DFT results

magnesium beryllium telluride MgBeTe2 in I-42d, tetragonal | HSE06 with spin-orbit coupling where it matters, averaged at 300 K, over all directions | HSE06 mean hole effective mass mh*: 0.62 m_e
GeIn2Se4 in C2/m, monoclinic | HSE06 with spin-orbit coupling where it matters, averaged at 300 K, over all directions | HSE06 mean hole effective mass mh*: 0.32 m_e